Simulation summary

Formula  Method  Remark  Result
Fm-3m Pt(100) on Cmcm NiB(010), fit 4  r²SCAN+rVV10  -  interface separation energy 3.59 J/m²; d_min (film–substrate) 2.18 angstrom; contact potential difference Φ(film) − Φ(substrate) 0.649 eV
P42/mnm GeO2(100) on Pna21 CdP2(100)  r²SCAN+rVV10  -  interface separation energy 0.270 J/m²; d_min (film–substrate) 2.60 angstrom; interface dipole 0.394 eV
Fm-3m Pt(111) on C2/c Ta2O5(100)  r²SCAN+rVV10  this method failed a lab check: work of separation  interface separation energy 1.23 J/m²
Fm-3m ScSe(100) on Pnma Cs2S(100)  r²SCAN+rVV10  this method failed a lab check: work of separation  interface separation energy 0.229 J/m²